Simulation summary

RPBE ΔSCF on r²SCAN+rVV10 geometries run on clean Ir(111), surface Ir atom (bonded to 9 Ir, and to Se of the adsorbate; 0.1 Å above the adsorbate-free surface's top heavy atom) beside intact adsorbed H2Se, coverage = 0.98/nm2 (remark: its lab check passed, but had no case like this; at best metastable, as a reacted form is lower) finished: Ir 4f7/2 core-level binding energy (CLBE, Fermi-level reference, aligned to one measured peak) = 60.64 eV, binding energy offset of the iridium 4f7/2 photoemission peak from the substrate's own peak = -0.17 eV